Simulation summary

DFT (PBEsol) gives randomly placed Ge atoms on Si sites in WSi2 (I4/mmm) (5.8 per 100 lattice sites, or 9% of the Si sites) a minimum Ge–Ge nearest-neighbor distance of 2.64 Å, a closest Ge···W contact of 2.59 Å, a closest Ge···Si contact of 2.60 Å, a minimum W–W nearest-neighbor distance of 3.18 Å, a closest W···Si contact of 2.56 Å and a minimum Si–Si nearest-neighbor distance of 2.56 Å.
HSE06-D3//r2SCAN+rVV10 gives CF2 adsorbed on amorphous SiO2 with 4.1 Si-CH3 per nm² (coverage 0.69 per nm², reacted: CHF2 (with H from the surface, on C)) (remark: not checked against measurements; one small patch, and a learned potential made the glass; other products may be lower) a reactive chemisorption energy, gas-phase reference (negative = exothermic) of -2.80 eV.
harmonic transition-state theory on rev-vdW-DF2 predicts that the reaction MoCl5* → MoCl4* + Cl* on Mo(110) precovered with 3.6 CH3 per nm² (1.12 nm² cell) (remark: this method missed its lab check on clean surfaces' barriers; a bond is so stretched that an adsorbate may be little more than its pieces; an adsorbed state may be short-lived; it may split as it lands; the saddle has no imaginary mode on a rigid slab; the layer rearranges into a higher form than its reference, and a lower one may exist; may be too fast, as any rise to the separated fragments isn't counted) has a log₁₀ of the forward rate constant kf (s⁻¹) at 200 °C of 9.5, a log₁₀ of the forward rate constant kf (s⁻¹) at 300 °C of 10.0 and a log₁₀ of the forward rate constant kf (s⁻¹) at 400 °C of 10.4.
harmonic transition-state theory on RPBE//rev-vdW-DF2 predicts that the bond scission of adsorbed Co(PF3)4 that gives Co(PF3)3* and PF3* on the Si-terminated (111) surface of CoSi2 (remark: the surface itself rearranges; the saddle is mainly another motion than the bond's breaking) has a log₁₀ of the forward rate constant kf (s⁻¹) at 200 °C of 1.5, a log₁₀ of the forward rate constant kf (s⁻¹) at 300 °C of 3.4 and a log₁₀ of the forward rate constant kf (s⁻¹) at 400 °C of 4.7.
r2SCAN+rVV10 predicts that the band of the N-H stretch of NH bonded to three Al (one mode per cell) at the reacting site after the step N2H4(g) → N2H3* + H* (at two bonded surface atoms (bare Al and bare N)) on clean AlN(10-10) (1.2 nm² cell) (remark: the product may have lower forms) has a harmonic vibrational wavenumber ν̃ of 3411 cm-1, a ν_anh (Morse estimate) of 3252 cm-1 and a harmonic wavenumber with deuterium substituted for hydrogen of 2490 cm-1.
DD-PBE0 on HSE06 geometries gives Cd_Si in diamond cubic elemental silicon (Fd-3m) (charge +1, spin 3/2, about Td symmetry, nucleus: Si with 4 Si at 2.35 Å, 7.72 Å from the atom with the most spin, mean of 12 alike) an integrated spin magnetization in the atom's Voronoi volume of 0.016 electrons.
harmonic transition-state theory on optB88-vdW//rev-vdW-DF2 gives the elementary step AlHI* + * → AlI* + H* on Cu(111) (remark: the same calculation in rev-vdW-DF2 missed its lab check on barriers) a log10 of the reverse reaction rate per site in s⁻¹ at unit coverages and 300 °C of 10.9.
CCSD(T)//ωB97X-D3(BJ) gives free-electron attachment to vapor-phase CHF=CF with dissociation into C2HF and F⁻ (parent molecule: 1,2-difluorovinyl radical) (remark: not checked against measurements) a thermochemical threshold Eth(0 K) of -1.05 eV.
DFT (r2SCAN) predicts that a Ga atom (neighbours O at 1.82, 1.84, 1.84 and 1.85 Å; nearest metal Ga at 2.80 Å; 4.08 Å from the defect) at an O vacancy (charge +1; the missing O was bonded to 3 Ga and 1 Zn; nearest metals Ga at 1.6 Å, Zn at 2.2 Å, Ga at 2.5 Å, Ga at 2.5 Å and Ga at 3.2 Å) in amorphous Ga-Zn oxide (Ga:Zn = 5:1) (remark: a learned potential made the glass; this form is never the stable one in HSE06) has an atomic s spin population ρs in the PAW sphere of 0.008 electrons, a np↑ − np↓ within the atomic PAW sphere of 0.007 electrons and a d spin density integrated over the atom's PAW sphere of 0.000 electrons.
DFT (r2SCAN) predicts that Si substituting for Ru at the Σ7 (321)[-111] symmetric tilt grain boundary in CsCl-type RuAl (substituting on the most open Ru site, one solute atom per 1.00 nm²) (remark: not checked against measurements) has a bulk-to-segregation-site energy difference for the solute, substitutional in bulk RuAl as reference (negative = exothermic segregation) of -0.13 eV.
r2SCAN with a full core hole gives an O atom (neighbours Ga at 1.95 Å (which has 5 O), In at 2.05 Å (5 O), In at 2.15 Å (6 O), In at 2.35 Å (4 O); 2.9 Å from the defect) at an O vacancy (charge 0; the missing O was bonded to 3 In and 1 Zn; nearest metals Zn at 1.6 Å, In at 1.9 Å, In at 2.5 Å, In at 2.9 Å and In at 3.1 Å) in amorphous In-Ga-Zn oxide (In:Ga:Zn = 3:1:2) (remark: such values missed their lab check; a learned potential made the glass; it may ionize in a larger cell) a defect-induced shift of the same atom's O K-edge onset of -0.12 eV and a defect-induced shift of the same atom's O K-edge absorption centroid of 0.06 eV.
ωB97M-V//PBE0-D3(BJ) gives the gas-phase reaction SiH3Cl + H2O → SiH3(OH) + HCl (remark: not checked against measurements; the barrier from the reactants' complex may be much higher) an enthalpy of activation at 298 K (one step, relative to separated reactants) of 80.2 kJ mol⁻¹, a one-step Gibbs free energy barrier at 298 K and 1 bar relative to the separated reactants of 121 kJ mol⁻¹, a one-step Gibbs free energy barrier at 500 K and 1 bar relative to the separated reactants of 150 kJ mol⁻¹ and a one-step Gibbs free energy barrier at 700 K and 1 bar relative to the separated reactants of 177 kJ mol⁻¹.